Simulation summary

MEAM (force field) run on L10 VPt, (101) slab, thickness t = 15.4 Å finished: specific surface energy = 2.34 J m⁻²
GAM run on CuAgHgSnS2Se2 (space group P1) finished: mixing enthalpy with respect to P1 Cu2HgSnS2Se2 and P1 Ag2HgSnS2Se2 = 7.216 meV atom⁻¹
r2SCAN meta-GGA run on tetragonal MnSi2 (manganese disilicide) (space group I4/mmm), (001) slab, thickness t = 7.3 Å finished: magnetization M = 0.82 μB per atom
r2SCAN+D4+SOC run on defect chalcopyrite zinc gallium selenide, Ag_Zn defect, 1/5 substitution (remark: doubtful: it includes the strain energy of another functional's geometry) finished: substitution energy = 2.16 eV